Simulation summary

compound  symmetry  method  result
PtNi2Co3  P4/mmm  PBEsol  mean density of states in a window of roughly ±0.2 eV centred on E_F 1.272 states/eV per atom; spin polarisation in the vicinity of the Fermi level -74.44 %; maximum site-projected spin moment 1.716 Bohr magnetons
cubic Ta6PdSb  Pm-3  r2SCAN  atomic volume 17.8 Å³/atom
cubic TiIr2Al  Fm-3m  AM05+SOC  computed E_gap 0.00 eV
trigonal Sr3ZrAl2O9  P-3m1  MACE-MPA-0 (machine-learned potential)  B_0 151 GPa